Hf4Lu2C3N3 [P2/m] by SevenNet-l3i5 (machine-learned potential) -> E_f -1.39 eV atom⁻¹
GeSiO4 [Cmmm], (010) surface, 9.2 Å slab by evGW0@r2SCAN -> theoretical band gap Eg 5.90 eV
InCu2LaGe [P4/nmm] by r2SCAN -> a-axis length 4.293 Å, cell length c 10.62 Å, theoretical density 7.697 g/cm3, average nearest-neighbour interatomic distance 2.638 Å, minimum distance between any two atoms 2.388 Å
SnNiMn [F-43m], (110) surface, 6.1 Å slab by LDA -> N(E) within ~0.2 eV of EF 0.688 states/eV per atom, maximum local spin moment 4.268 μB
CoPd2PtNi8B4 [Cm] by r2SCAN -> average distance between Pt and its 13 nearest neighbours 2.561 Å, average distance between Co and its 13 nearest neighbours 2.527 Å
SnPt6Co [P4/mmm], neutral point defect Co_Sn, calculated in a cell of 32 atoms by r2SCAN -> N(E) within ~0.4 eV of EF 0.758 states/eV per atom, spin polarisation in the vicinity of the Fermi level -3.16 %, maximum local spin moment 2.413 μB
Sn2Ga2In3 [C2/m], (100) surface, 5.1 Å slab by r2SCAN+SOC -> N(E) within ~0.2 eV of EF 0.515 states/eV per atom
NiOsY2Ge4 [Pm] by r2SCAN -> average volume per atom 18.6 Å3/atom